Relaxed structures from a DFT study of interstitial H in amorphous Sn-Zn oxide (Sn:Zn = 1:1)

They can include metastable forms and reference structures, such as a clean host or a free molecule. Learned potentials proposed many of the starting structures, and made any amorphous part.

A periodic cell (HO93Sn31Zn31, charge +1), relaxed in r2SCAN:
156
Lattice="12.3916 0 0 0 12.3916 0 0 0 12.3916" pbc="T T T"
O 8.911 4.593 0.108
O 2.276 5.274 0.335
Zn 2.388 0.23 0.423
O 12.2 6.975 0.406
Zn 4.273 5.479 0.648
O 3.837 11.089 0.552
Sn 7.89 12.103 0.736
O 8.545 10.155 0.833
O 5.749 8.957 0.867
O 7.712 1.833 0.967
Sn 12.182 2.71 0.963
Zn 0.972 9.507 1.003
O 0.941 11.472 0.957
O 1.788 2.135 1.138
O 7.327 6.994 1.245
Zn 5.888 2.617 1.309
O 10.356 2.141 1.375
O 2.687 8.725 1.643
Zn 10.251 9.918 1.643
O 4.47 1.372 1.876
Sn 8.183 5.27 1.866
O 10.061 6.174 1.87
O 6.415 11.639 1.942
O 6.367 4.41 1.963
Zn 1.64 4.854 2.152
O 11.911 9.053 2.24
Sn 4.513 11.713 2.312
O 4.402 6.479 2.353
Zn 11.765 6.971 2.478
Sn 6.036 7.835 2.648
O 8.926 12.346 2.571
O 12.353 3.832 2.659
Zn 0.805 12.017 2.734
Sn 8.884 1.965 2.793
Sn 2.877 1.961 3.041
O 3.113 3.945 3.073
O 1.245 6.508 3.059
O 7.525 9.05 3.123
O 2.735 12.239 3.076
O 8.835 3.938 3.212
Sn 2.874 7.681 3.353
Zn 5.296 4.992 3.48
O 4.55 8.723 3.685
O 0.99 1.548 3.825
O 6.958 1.687 3.75
O 10.085 10.07 3.785
Zn 7.057 12.102 3.75
O 6.594 6.454 4.084
O 10.382 1.686 4.203
O 5.127 11.315 4.209
O 12.219 11.439 4.224
Sn 11.964 9.389 4.297
Sn 12.011 2.948 4.513
O 1.624 9.027 4.496
Zn 10.24 12.107 4.521
O 11.644 7.344 4.556
O 3.858 1.743 4.821
Sn 8.384 9.567 4.764
Zn 3.07 4.41 5.047
Zn 8.782 4.203 5.101
Zn 0.869 6.245 5.134
O 2.999 6.489 5.075
O 5.039 4.105 5.175
Sn 5.835 2.266 5.35
Zn 5.091 9.65 5.254
O 8.099 11.475 5.259
Zn 3.819 12.249 5.349
Zn 0.88 0.224 5.44
O 1.088 4.208 5.406
O 10.739 4.206 5.542
O 8.669 6.002 5.854
Zn 10.329 6.979 5.873
O 6.781 8.866 5.856
O 7.631 2.99 6.06
Sn 6.92 6.875 6.087
O 2.249 11.504 6.137
O 9.579 8.814 6.186
O 5.582 0.429 6.333
O 0.043 1.77 6.31
O 12.13 9.578 6.403
Sn 1.766 9.569 6.513
O 3.794 9.063 6.624
O 10.712 11.9 6.593
O 5.27 6.188 6.891
Zn 7.097 11.719 6.997
Sn 3.397 6.925 7.08
O 1.435 7.481 7.067
Zn 1.412 3.182 7.166
O 2.894 4.91 7.402
O 9.75 2.35 7.542
Sn 10.615 4.211 7.547
Zn 4.811 4.387 7.533
Sn 10.461 10.108 7.527
O 5.646 2.718 7.647
O 11.039 6.2 7.6
Sn 11.204 1.031 7.778
Zn 4.58 1.082 7.896
O 2.767 1.981 7.943
Sn 7.702 2.619 8.044
O 8.549 10.734 8.038
O 7.415 7.267 8.112
O 8.714 4.571 8.334
O 6.02 10.256 8.263
O 12.216 3.497 8.439
O 7.415 0.672 8.481
O 2.109 9.847 8.497
Zn 9.277 6.617 8.577
Zn 0.231 6.879 8.595
Sn 4.103 9.918 8.73
O 9.694 8.497 8.841
O 4.18 7.761 8.86
Sn 7.594 9.119 8.885
O 3.859 12.066 9.024
O 0.287 0.648 9.088
O 11.454 10.409 9.295
O 10.164 0.289 9.393
Zn 2.591 4.467 9.39
Sn 2.211 1.001 9.609
O 4.54 4.91 9.556
O 1.466 5.964 9.82
O 7.253 2.932 10.023
Zn 0.992 9.578 10.005
Sn 8.291 12.069 9.984
Sn 5.396 6.705 10.103
O 12.192 7.974 10.2
O 10.038 5.846 10.323
O 1.814 2.961 10.376
Zn 12.026 3.196 10.411
O 9.969 3.001 10.466
Sn 8.57 4.444 10.459
O 8.5 10.073 10.54
O 6.713 8.228 10.562
Sn 10.505 9.05 10.642
Zn 5.667 3.778 10.73
O 4.388 9.978 10.695
O 6.846 5.488 10.786
O 1.159 11.453 10.799
Sn 11.534 12.127 10.814
Zn 4.781 11.911 11.1
O 3.352 0.963 11.302
O 6.724 12.112 11.344
Sn 1.391 6.724 11.621
O 1.922 8.707 11.636
O 9.326 0.175 11.727
O 12.105 1.475 11.68
O 4.237 7.042 11.731
H 1.184 11.293 11.78
Zn 2.894 2.975 12.016
O 9.523 7.874 11.979
O 11.196 10.421 11.962
Zn 9.406 2.146 12.069
O 11.918 4.295 12.127
O 4.67 3.642 12.348
Sn 10.563 5.918 12.293
Sn 7.624 8.608 12.358
Sn 3.89 9.017 12.386

A periodic cell (HO93Sn31Zn31, charge +1), relaxed in HSE06:
156
Lattice="12.3916 0 0 0 12.3916 0 0 0 12.3916" pbc="T T T"
Sn 3.899 9.008 0.004
O 8.9 4.603 0.092
O 2.261 5.326 0.346
Zn 2.367 0.186 0.419
O 12.176 6.971 0.395
Zn 4.25 5.492 0.643
O 3.846 11.075 0.568
Sn 7.882 12.109 0.726
O 8.527 10.156 0.812
O 5.755 8.931 0.874
O 7.712 1.833 0.978
Sn 12.177 2.713 0.96
Zn 0.995 9.489 1.046
O 0.922 11.444 0.975
O 1.768 2.121 1.14
Zn 5.891 2.632 1.304
O 7.349 6.995 1.272
O 10.359 2.152 1.38
O 2.712 8.711 1.653
Zn 10.226 9.936 1.671
O 4.467 1.389 1.873
Sn 8.192 5.255 1.852
O 10.055 6.158 1.852
O 6.411 11.654 1.928
O 6.383 4.417 1.97
Zn 1.63 4.855 2.154
O 11.902 9.052 2.251
Sn 4.52 11.744 2.301
O 4.412 6.474 2.364
Zn 11.754 6.98 2.476
O 8.925 12.348 2.545
O 12.356 3.804 2.665
Sn 6.044 7.832 2.659
Zn 0.803 12.031 2.745
Sn 8.889 1.958 2.787
Sn 2.871 1.96 3.038
O 2.738 12.255 3.041
O 3.089 3.93 3.074
O 1.25 6.516 3.057
O 7.523 9.049 3.139
O 8.825 3.929 3.204
Sn 2.884 7.669 3.357
Zn 5.329 5.007 3.495
O 4.556 8.692 3.696
Zn 7.06 12.101 3.737
O 0.998 1.543 3.844
O 6.98 1.683 3.768
O 10.089 10.06 3.793
O 6.596 6.474 4.102
O 10.389 1.68 4.186
O 5.115 11.307 4.184
O 12.216 11.423 4.226
Sn 11.968 9.381 4.304
Sn 12.014 2.933 4.517
O 1.62 9.007 4.505
Zn 10.242 12.105 4.537
O 11.643 7.344 4.556
O 3.881 1.733 4.794
Sn 8.391 9.568 4.767
Zn 3.071 4.41 5.036
Zn 8.78 4.202 5.098
Zn 0.876 6.243 5.119
O 2.991 6.486 5.08
O 5.043 4.085 5.168
Zn 5.093 9.639 5.248
O 8.109 11.47 5.24
Sn 5.845 2.26 5.349
Zn 3.82 12.249 5.327
O 1.082 4.193 5.406
Zn 0.868 0.206 5.455
O 10.738 4.176 5.552
O 8.657 6.004 5.857
Zn 10.326 6.973 5.875
O 6.794 8.871 5.852
O 7.633 2.979 6.07
Sn 6.925 6.892 6.094
O 2.254 11.483 6.118
O 9.593 8.816 6.172
O 5.591 0.436 6.326
O 0.026 1.757 6.321
O 12.138 9.579 6.4
Sn 1.771 9.559 6.515
O 3.792 9.056 6.627
O 10.719 11.893 6.607
O 5.273 6.198 6.867
Zn 7.118 11.731 6.99
Sn 3.406 6.928 7.077
O 1.456 7.491 7.086
Zn 1.398 3.178 7.168
O 2.902 4.928 7.411
Sn 10.617 4.202 7.547
Zn 4.819 4.397 7.532
Sn 10.459 10.1 7.521
O 9.758 2.344 7.566
O 5.655 2.722 7.648
O 11.035 6.186 7.6
Sn 11.2 1.018 7.787
Zn 4.58 1.083 7.886
O 2.762 1.972 7.93
Sn 7.707 2.618 8.043
O 8.547 10.715 8.001
O 7.416 7.291 8.109
O 8.73 4.562 8.33
O 6.012 10.248 8.279
O 12.214 3.512 8.444
O 7.445 0.675 8.486
O 2.124 9.844 8.496
Zn 9.276 6.621 8.576
Zn 0.226 6.885 8.601
Sn 4.105 9.909 8.738
O 9.689 8.503 8.842
O 4.207 7.763 8.851
Sn 7.599 9.134 8.884
O 3.851 12.07 9.027
O 0.293 0.658 9.095
O 11.446 10.409 9.27
O 10.168 0.282 9.402
Zn 2.601 4.505 9.406
Sn 2.215 1.018 9.594
O 4.552 4.945 9.553
O 1.444 5.972 9.847
O 7.255 2.952 10.004
Zn 0.997 9.587 10.009
Sn 8.291 12.081 9.994
Sn 5.412 6.727 10.105
O 12.184 7.998 10.206
O 10.03 5.846 10.33
O 1.845 2.961 10.367
Zn 12.021 3.2 10.415
Sn 8.575 4.446 10.446
O 9.963 3.012 10.473
O 8.504 10.105 10.504
O 6.734 8.242 10.57
Sn 10.495 9.07 10.628
Zn 5.673 3.812 10.72
O 4.367 9.968 10.702
O 6.863 5.506 10.753
O 1.123 11.439 10.83
Sn 11.533 12.134 10.806
Zn 4.775 11.897 11.091
O 3.319 0.935 11.299
O 6.72 12.125 11.339
Sn 1.366 6.738 11.63
O 9.3 0.192 11.725
O 12.082 1.475 11.686
O 4.274 7.056 11.731
O 1.931 8.689 11.656
H 1.114 11.268 11.808
O 11.152 10.453 11.929
Zn 2.918 2.91 12.019
O 9.514 7.888 11.955
Zn 9.411 2.15 12.076
O 11.906 4.294 12.138
O 4.67 3.65 12.336
Sn 10.552 5.918 12.285
Sn 7.625 8.589 12.374

A periodic cell (HO93Sn31Zn31, charge +1), relaxed in r2SCAN:
156
Lattice="12.3916 0 0 0 12.3916 0 0 0 12.3916" pbc="T T T"
Zn 2.194 12.211 0.016
O 8.925 4.609 0.084
O 2.253 5.42 0.329
O 12.159 7.014 0.412
O 3.774 11.01 0.537
Zn 4.232 5.504 0.612
O 8.374 10.235 0.602
Sn 7.702 12.242 0.647
O 5.774 8.923 0.871
Zn 1.077 9.62 0.931
O 7.625 1.878 1.035
Sn 12.193 2.759 0.997
O 0.795 11.502 1.027
O 1.753 2.213 1.152
Zn 5.841 2.673 1.35
O 7.444 7.062 1.334
O 10.351 2.175 1.394
O 2.691 8.683 1.611
H 11.278 9.338 1.785
O 4.453 1.39 1.894
O 6.377 4.466 1.947
Sn 8.213 5.247 1.861
O 10.078 6.153 1.86
O 6.329 11.604 1.905
Zn 1.679 4.852 2.106
O 4.442 6.505 2.33
O 12.049 8.992 2.259
Sn 4.416 11.74 2.263
Zn 8.987 10.246 2.361
Zn 11.812 6.812 2.496
O 8.84 12.273 2.463
O 12.33 3.891 2.693
Sn 6.094 7.887 2.669
Sn 8.85 1.93 2.762
Zn 0.762 12.098 2.759
Sn 2.832 1.969 2.999
O 3.128 3.949 3.051
O 1.291 6.474 3.079
O 8.832 3.906 3.207
O 2.708 12.247 3.156
Sn 2.911 7.662 3.327
O 7.577 9.176 3.309
Zn 5.297 5.036 3.459
O 6.942 1.67 3.737
O 4.573 8.746 3.654
Zn 6.926 12.095 3.74
O 0.946 1.552 3.819
O 10.054 10.047 3.942
O 6.605 6.503 4.084
O 10.338 1.66 4.186
O 5.072 11.319 4.173
O 12.207 11.409 4.248
Sn 11.974 9.361 4.333
Sn 11.997 2.956 4.524
O 11.68 7.309 4.508
O 1.642 9.007 4.476
Zn 10.269 12.13 4.63
O 3.812 1.797 4.817
Zn 3.095 4.362 5.029
O 5.08 4.122 5.143
Zn 8.787 4.117 5.098
Zn 0.935 6.233 5.149
O 3.074 6.469 5.059
Sn 8.368 9.601 5.114
Zn 5.068 9.672 5.234
O 8.074 11.559 5.189
Sn 5.814 2.266 5.323
Zn 3.748 12.278 5.272
O 1.109 4.187 5.405
Zn 0.859 0.214 5.468
O 10.739 4.208 5.562
O 8.652 5.915 5.826
Zn 10.362 6.792 5.774
O 6.706 8.804 5.916
O 7.627 2.925 6.045
Sn 6.926 6.803 6.096
O 9.715 8.619 6.17
O 2.239 11.495 6.152
O 5.557 0.428 6.286
O 12.375 1.76 6.305
O 12.182 9.537 6.391
Sn 1.809 9.542 6.495
O 3.819 9.033 6.603
O 10.722 11.826 6.593
O 5.299 6.127 6.942
O 1.456 7.434 7.02
Zn 7.068 11.755 6.968
Sn 3.423 6.884 7.069
Zn 1.417 3.183 7.177
O 2.906 4.88 7.419
O 9.756 2.35 7.536
Sn 10.527 9.996 7.516
O 5.645 2.683 7.645
Sn 10.634 4.203 7.588
Zn 4.795 4.34 7.584
O 11.037 6.196 7.589
O 8.524 10.468 7.555
Sn 11.135 0.973 7.758
Zn 4.536 1.059 7.832
O 2.737 1.912 7.908
Sn 7.698 2.624 8.027
O 7.462 7.252 8.094
O 6.03 10.295 8.245
O 8.701 4.554 8.322
O 7.53 0.64 8.407
O 12.304 3.648 8.438
O 2.15 9.777 8.479
Zn 9.309 6.628 8.576
Zn 0.253 6.855 8.575
Sn 4.133 9.893 8.713
O 4.222 7.743 8.832
Sn 7.611 9.143 8.794
O 9.742 8.502 8.858
O 3.897 12.035 8.994
O 0.217 0.831 9.064
O 11.59 10.381 9.192
O 10.178 0.183 9.403
Zn 2.599 4.453 9.447
Sn 2.21 0.922 9.581
O 4.56 4.882 9.577
O 1.501 5.976 9.807
O 7.266 2.894 10.019
Zn 1.053 9.684 10.031
Sn 8.282 12.198 10.04
Sn 5.441 6.684 10.055
O 12.239 7.965 10.205
O 10.033 3.024 10.348
O 10.038 5.838 10.3
O 8.517 10.218 10.3
O 1.849 2.906 10.384
Zn 12.132 3.21 10.381
Sn 8.59 4.412 10.449
O 6.756 8.238 10.493
Sn 10.557 9.089 10.62
O 1.354 11.651 10.644
O 4.433 9.953 10.681
Sn 11.727 12.123 10.731
Zn 5.689 3.762 10.764
O 6.876 5.478 10.781
Zn 4.75 11.905 10.997
O 3.384 0.93 11.305
O 6.631 12.239 11.272
Sn 1.318 6.795 11.578
O 1.951 8.752 11.606
O 11.971 1.512 11.697
O 4.332 7.046 11.701
O 9.221 0.243 11.764
O 11.325 10.463 11.815
O 9.508 7.907 11.901
Zn 9.76 2.077 11.956
Zn 2.956 2.776 12.039
O 11.908 4.308 12.119
Sn 10.553 5.94 12.266
Sn 7.602 8.548 12.297
O 4.65 3.651 12.358
Sn 3.924 8.974 12.367

A periodic cell (HO93Sn31Zn31, charge +1), relaxed in HSE06:
156
Lattice="12.3916 0 0 0 12.3916 0 0 0 12.3916" pbc="T T T"
Zn 2.189 12.161 0
O 8.914 4.623 0.07
O 2.242 5.45 0.344
O 12.146 7.004 0.4
Zn 4.218 5.508 0.616
O 8.338 10.239 0.591
O 3.773 10.99 0.562
Sn 7.687 12.25 0.64
O 5.778 8.896 0.872
Sn 12.181 2.761 1.003
Zn 1.114 9.595 0.978
O 0.804 11.466 1.04
O 7.607 1.871 1.054
O 1.732 2.226 1.166
Zn 5.831 2.687 1.341
O 7.456 7.061 1.341
O 10.345 2.18 1.389
O 2.722 8.655 1.62
Sn 8.216 5.238 1.844
O 10.074 6.138 1.846
H 11.305 9.348 1.807
O 4.434 1.402 1.892
O 6.387 4.474 1.95
O 6.317 11.626 1.896
Zn 1.666 4.848 2.117
O 4.45 6.495 2.345
O 12.059 8.979 2.278
Zn 8.977 10.26 2.347
Sn 4.416 11.764 2.258
O 8.828 12.279 2.447
Zn 11.801 6.822 2.501
O 12.319 3.868 2.704
Sn 6.098 7.879 2.669
Sn 8.847 1.928 2.753
Zn 0.768 12.096 2.762
Sn 2.823 1.969 3.006
O 3.105 3.935 3.061
O 1.293 6.48 3.082
O 2.713 12.259 3.147
O 8.815 3.901 3.195
Sn 2.922 7.645 3.335
O 7.577 9.172 3.298
Zn 5.331 5.046 3.479
O 4.581 8.713 3.663
Zn 6.922 12.097 3.739
O 0.948 1.547 3.831
O 6.961 1.666 3.764
O 10.062 10.024 3.922
O 6.611 6.522 4.095
O 10.339 1.657 4.165
O 5.064 11.308 4.155
O 12.201 11.394 4.243
Sn 11.978 9.355 4.348
Sn 11.996 2.942 4.529
O 11.678 7.313 4.517
O 1.64 8.987 4.49
Zn 10.268 12.128 4.631
O 3.83 1.789 4.803
Zn 3.094 4.361 5.027
O 5.081 4.105 5.143
Zn 8.784 4.123 5.091
Zn 0.941 6.23 5.144
O 3.065 6.466 5.066
Sn 8.381 9.594 5.084
Zn 5.071 9.656 5.23
O 8.087 11.539 5.177
Sn 5.821 2.263 5.329
Zn 3.748 12.276 5.252
O 1.102 4.17 5.41
Zn 0.846 0.193 5.474
O 10.735 4.179 5.57
O 8.646 5.927 5.82
Zn 10.359 6.807 5.793
O 6.731 8.811 5.899
O 7.621 2.935 6.059
Sn 6.936 6.822 6.099
O 2.241 11.475 6.134
O 9.72 8.645 6.164
O 5.569 0.435 6.283
O 12.357 1.743 6.305
O 12.187 9.546 6.395
Sn 1.814 9.533 6.499
O 3.817 9.024 6.606
O 10.72 11.83 6.602
O 5.305 6.144 6.914
O 1.475 7.442 7.038
Zn 7.092 11.764 6.965
Sn 3.432 6.889 7.066
Zn 1.397 3.162 7.178
O 2.917 4.899 7.426
Sn 10.521 10.005 7.512
O 9.754 2.348 7.551
Sn 10.629 4.197 7.584
Zn 4.809 4.358 7.58
O 11.036 6.183 7.593
O 8.527 10.473 7.57
O 5.65 2.69 7.652
Sn 11.126 0.974 7.763
Zn 4.535 1.061 7.827
O 2.727 1.895 7.911
Sn 7.699 2.626 8.028
O 7.474 7.275 8.082
O 6.024 10.273 8.248
O 8.716 4.55 8.32
O 7.541 0.648 8.418
O 12.289 3.645 8.433
O 2.166 9.774 8.477
Zn 9.314 6.635 8.582
Zn 0.254 6.861 8.585
Sn 4.137 9.882 8.721
O 4.244 7.741 8.825
Sn 7.615 9.15 8.793
O 9.744 8.514 8.858
O 3.895 12.031 8.994
O 0.214 0.837 9.058
O 11.577 10.391 9.175
O 10.176 0.199 9.412
Zn 2.603 4.477 9.453
Sn 2.206 0.923 9.58
O 4.566 4.911 9.574
O 1.47 5.972 9.841
O 7.274 2.916 10.004
Zn 1.056 9.686 10.029
Sn 8.281 12.193 10.04
Sn 5.444 6.699 10.067
O 12.239 7.997 10.21
O 10.029 5.847 10.314
O 8.514 10.227 10.283
O 1.863 2.901 10.376
O 10.039 3.046 10.351
Zn 12.139 3.216 10.384
Sn 8.596 4.418 10.44
O 6.767 8.241 10.499
Sn 10.553 9.104 10.61
O 1.339 11.657 10.626
O 6.885 5.489 10.748
O 4.415 9.947 10.687
Sn 11.727 12.131 10.709
Zn 5.692 3.786 10.752
Zn 4.752 11.904 10.97
O 3.364 0.909 11.3
O 6.63 12.244 11.262
Sn 1.313 6.806 11.594
O 1.961 8.74 11.624
O 11.961 1.501 11.703
O 4.345 7.054 11.703
O 9.188 0.256 11.758
O 11.286 10.5 11.781
Zn 9.787 2.063 11.939
O 9.508 7.926 11.89
Zn 2.955 2.746 12.047
O 11.895 4.301 12.136
O 4.645 3.653 12.344
Sn 10.549 5.935 12.264
Sn 7.607 8.54 12.302
Sn 3.935 8.969 12.376

A periodic cell (HO93Sn31Zn31, charge -1), relaxed in r2SCAN:
156
Lattice="12.3916 0 0 0 12.3916 0 0 0 12.3916" pbc="T T T"
Zn 2.205 12.148 0.041
O 4.597 3.567 0.106
O 8.992 4.576 0.181
O 2.239 5.388 0.357
O 12.189 7.021 0.382
Zn 4.221 5.46 0.603
O 3.791 10.998 0.574
O 5.779 8.961 0.795
O 8.55 10.171 0.817
Sn 7.864 12.118 0.754
O 7.698 1.83 0.997
Sn 12.187 2.733 1.001
Zn 0.934 9.547 0.978
O 0.787 11.469 1.053
O 1.74 2.165 1.19
O 7.396 7.051 1.231
O 10.365 2.134 1.409
Zn 5.901 2.615 1.4
O 2.633 8.654 1.582
Zn 10.199 9.879 1.697
O 6.407 4.427 1.948
Sn 8.197 5.31 1.891
O 10.074 6.22 1.895
O 6.365 11.649 1.926
O 4.475 1.388 1.955
Zn 1.631 4.863 2.14
O 11.883 9.044 2.247
O 4.417 6.5 2.308
Sn 4.452 11.745 2.289
Zn 11.774 6.984 2.488
Sn 6.061 7.881 2.586
O 8.892 12.357 2.609
O 12.317 3.87 2.701
Sn 8.864 1.987 2.79
Zn 0.807 12.105 2.771
Sn 2.847 1.983 3.039
O 3.073 3.967 3.1
O 1.226 6.511 3.067
O 7.512 9.133 3.101
O 8.852 3.955 3.224
O 2.73 12.252 3.174
Sn 2.873 7.673 3.316
Zn 5.3 5.032 3.416
O 4.54 8.756 3.604
O 6.936 1.721 3.755
O 10.077 10.091 3.781
Zn 7.001 12.135 3.752
O 0.966 1.567 3.859
O 6.665 6.489 3.973
O 10.358 1.713 4.221
O 5.103 11.35 4.194
Sn 11.967 9.405 4.296
O 12.203 11.456 4.25
Sn 12.002 2.972 4.547
O 1.632 9.048 4.475
Zn 10.229 12.128 4.474
O 11.653 7.361 4.578
Sn 8.368 9.612 4.759
O 3.807 1.813 4.866
O 2.986 6.498 5.046
O 5.097 4.139 5.074
Zn 8.8 4.158 5.121
Zn 3.129 4.394 5.107
Zn 0.885 6.241 5.133
Zn 5.066 9.671 5.194
O 8.061 11.508 5.263
Zn 3.784 12.296 5.318
Sn 5.818 2.314 5.366
O 1.105 4.206 5.447
Zn 0.856 0.238 5.475
O 10.743 4.206 5.602
O 8.676 5.985 5.764
O 6.75 8.888 5.78
Zn 10.314 6.979 5.87
Sn 6.947 6.895 5.992
O 7.651 2.952 6.079
O 9.595 8.842 6.15
O 2.237 11.523 6.152
O 5.572 0.469 6.334
O 12.389 1.782 6.336
O 12.147 9.59 6.399
Sn 1.782 9.574 6.497
O 3.806 9.075 6.588
O 10.67 11.883 6.566
O 5.26 6.217 6.691
O 1.444 7.479 7.041
Zn 7.084 11.743 7.009
Sn 3.414 6.921 7.053
Zn 1.402 3.168 7.195
O 2.986 4.914 7.429
Sn 10.477 10.095 7.523
O 9.742 2.372 7.596
O 5.625 2.788 7.627
Sn 10.611 4.229 7.614
O 11.026 6.226 7.61
Sn 11.128 0.994 7.764
Zn 4.932 4.548 7.829
Zn 4.554 1.13 7.88
O 7.617 7.384 7.894
O 2.727 1.933 7.963
O 8.567 10.74 8.044
Sn 7.677 2.645 8.073
O 6.04 10.237 8.244
O 8.692 4.582 8.377
O 7.432 0.681 8.493
O 12.267 3.633 8.476
O 2.139 9.837 8.476
Zn 9.296 6.633 8.602
Zn 0.26 6.882 8.571
H 6.236 5.791 8.708
Sn 4.133 9.851 8.711
O 4.17 7.717 8.839
O 9.769 8.527 8.847
Sn 7.615 9.114 8.862
O 3.919 12.043 8.996
O 0.216 0.775 9.054
O 11.543 10.426 9.252
O 10.167 0.243 9.432
Zn 2.498 4.37 9.461
Sn 2.199 0.885 9.606
O 4.368 4.7 9.814
O 1.42 5.918 9.821
O 7.212 2.927 10.042
Zn 1.056 9.696 10.03
Sn 8.301 12.06 10.004
Sn 5.436 6.533 10.094
O 12.259 7.994 10.179
O 1.777 2.825 10.44
O 9.953 3.045 10.448
Zn 12.051 3.171 10.417
O 9.956 5.872 10.36
O 6.808 8.095 10.493
O 8.484 10.048 10.543
Sn 8.504 4.444 10.554
Sn 10.575 9.054 10.63
O 4.434 9.958 10.677
O 1.317 11.634 10.685
Sn 11.68 12.12 10.771
Zn 5.635 3.667 10.899
Zn 4.816 11.903 11.008
O 6.783 5.349 11.159
O 3.397 0.882 11.325
O 6.718 12.098 11.335
Sn 1.371 6.776 11.582
O 1.944 8.75 11.587
O 11.97 1.497 11.707
O 4.264 7.026 11.689
O 9.285 0.159 11.758
O 11.274 10.436 11.895
Zn 9.581 2.072 12.028
O 9.586 7.919 11.991
Zn 2.925 2.728 12.062
O 11.919 4.302 12.143
Sn 10.572 5.926 12.313
Sn 7.66 8.623 12.282
Sn 3.902 8.972 12.354

A periodic cell (HO93Sn31Zn31, charge -1), relaxed in HSE06:
156
Lattice="12.3916 0 0 0 12.3916 0 0 0 12.3916" pbc="T T T"
Zn 2.216 12.076 0.014
O 4.598 3.574 0.084
O 9.002 4.572 0.16
O 2.234 5.429 0.366
O 12.177 7.019 0.376
Zn 4.213 5.469 0.604
O 3.798 10.967 0.606
Sn 7.847 12.131 0.743
O 5.785 8.925 0.809
O 8.529 10.173 0.798
O 7.679 1.823 1.022
Sn 12.181 2.744 1.004
Zn 0.921 9.521 1.015
O 0.806 11.437 1.056
O 1.722 2.19 1.204
O 7.415 7.04 1.26
O 10.367 2.144 1.406
Zn 5.892 2.63 1.392
O 2.632 8.621 1.579
Zn 10.102 9.878 1.811
O 4.46 1.4 1.948
Sn 8.208 5.279 1.855
O 10.071 6.199 1.871
O 6.359 11.652 1.916
O 6.413 4.436 1.961
Zn 1.625 4.864 2.147
O 4.423 6.497 2.319
O 11.839 9.043 2.268
Sn 4.455 11.768 2.284
Zn 11.761 6.986 2.496
Sn 6.072 7.873 2.604
O 8.888 12.353 2.585
O 12.31 3.856 2.709
Sn 8.864 1.976 2.776
Zn 0.819 12.101 2.764
Sn 2.839 1.985 3.044
O 3.059 3.957 3.105
O 1.23 6.515 3.076
O 7.56 9.085 3.12
O 8.838 3.942 3.207
O 2.737 12.269 3.162
Sn 2.883 7.66 3.314
Zn 5.323 5.043 3.442
O 4.542 8.746 3.59
Zn 7.001 12.136 3.742
O 6.952 1.716 3.777
O 10.074 10.098 3.832
O 0.969 1.569 3.869
O 6.616 6.513 4.022
O 10.362 1.71 4.199
O 5.093 11.341 4.174
O 12.208 11.441 4.235
Sn 11.973 9.399 4.307
Sn 12.001 2.963 4.548
O 1.629 9.029 4.48
Zn 10.241 12.132 4.491
O 11.647 7.365 4.582
O 3.825 1.806 4.848
Sn 8.36 9.608 4.789
O 5.09 4.12 5.089
Zn 8.791 4.163 5.108
Zn 3.118 4.4 5.096
Zn 0.893 6.25 5.135
O 2.996 6.504 5.053
Zn 5.051 9.657 5.182
O 8.045 11.497 5.257
Zn 3.781 12.294 5.293
Sn 5.825 2.306 5.369
O 1.092 4.196 5.444
Zn 0.847 0.224 5.473
O 10.733 4.18 5.607
O 8.654 5.991 5.754
O 6.741 8.882 5.776
Zn 10.302 6.973 5.871
Sn 6.937 6.902 6.018
O 7.645 2.956 6.088
O 2.238 11.504 6.13
O 9.602 8.841 6.151
O 5.574 0.471 6.327
O 12.371 1.768 6.335
O 12.154 9.597 6.391
Sn 1.786 9.567 6.495
O 3.8 9.062 6.587
O 10.673 11.883 6.575
O 5.267 6.211 6.736
O 1.453 7.484 7.048
Zn 7.09 11.749 7.013
Sn 3.415 6.924 7.061
Zn 1.38 3.159 7.197
O 2.96 4.931 7.432
Sn 10.476 10.093 7.516
O 9.744 2.366 7.605
O 5.635 2.776 7.629
Sn 10.604 4.221 7.609
O 11.021 6.211 7.608
Sn 11.121 0.99 7.767
Zn 4.888 4.514 7.79
Zn 4.546 1.122 7.867
O 7.648 7.421 7.882
O 2.718 1.919 7.961
O 8.566 10.726 8.013
Sn 7.682 2.643 8.069
O 6.032 10.218 8.268
O 8.703 4.575 8.372
O 7.459 0.683 8.498
O 12.256 3.642 8.469
O 2.151 9.839 8.466
Zn 9.309 6.643 8.609
Zn 0.255 6.884 8.58
H 6.293 5.928 8.732
Sn 4.131 9.832 8.724
O 4.151 7.723 8.842
O 9.775 8.54 8.854
Sn 7.628 9.13 8.873
O 3.918 12.041 9
O 0.213 0.802 9.052
O 11.548 10.434 9.21
O 10.171 0.241 9.436
Zn 2.514 4.401 9.491
Sn 2.204 0.892 9.606
O 4.399 4.726 9.772
O 1.397 5.92 9.853
O 7.222 2.942 10.02
Zn 1.056 9.693 10.02
Sn 8.307 12.069 10.012
Sn 5.456 6.555 10.098
O 12.25 8.016 10.184
O 1.801 2.822 10.435
O 9.963 3.06 10.434
Zn 12.065 3.177 10.415
O 9.948 5.873 10.368
Sn 8.513 4.441 10.54
O 6.829 8.124 10.514
O 8.504 10.083 10.515
Sn 10.571 9.085 10.621
O 4.409 9.953 10.69
O 1.32 11.647 10.652
Sn 11.7 12.131 10.735
Zn 5.644 3.696 10.881
Zn 4.823 11.899 10.968
O 6.806 5.351 11.154
O 3.388 0.86 11.322
O 6.717 12.107 11.325
Sn 1.359 6.792 11.594
O 1.957 8.736 11.588
O 11.952 1.494 11.71
O 4.298 7.032 11.686
O 9.253 0.175 11.757
O 11.283 10.478 11.833
Zn 9.646 2.055 12.002
O 9.583 7.935 11.969
Zn 2.935 2.687 12.08
O 11.913 4.301 12.151
Sn 10.572 5.929 12.301
Sn 7.665 8.6 12.304
Sn 3.91 8.96 12.368
